DFT results

RuSiAt (P21/c) by r2SCAN meta-GGA -> crystal density 8.52 g/cm3
ScNi$_2$Al$_3$ (P6/mmm, #191), compare: mixture by PBEsol against the same mixture -> PBEsol decomposition energy ΔE$_{decomp}$ (compound minus competing-phase mixture) 40 meV per atom
GaHfTe (P4/nmm) by DFT (PBE) -> shear modulus 54 GPa, Young modulus 136 GPa
CrOCl (chromium(III) oxide chloride) (Pmmn, #59) by r²SCAN+rVV10 -> frozen-geometry energy gain of ferromagnetic over antiparallel order 0.1 meV per magnetic atom, change in ferromagnetic stabilization energy per 1% increase in volume 0.00 meV per magnetic atom, local moment size ratio m$_{FM}$/m$_{AFM}$ 1.00, relative volume difference between parallel and antiparallel spin alignments (parallel minus antiparallel) 0.00 %, absolute change in the FM–AFM energy difference for a 1% volume increase 0.00 meV per magnetic atom, absolute volumetric strain at which the two magnetic states would have equal energy 32.1 %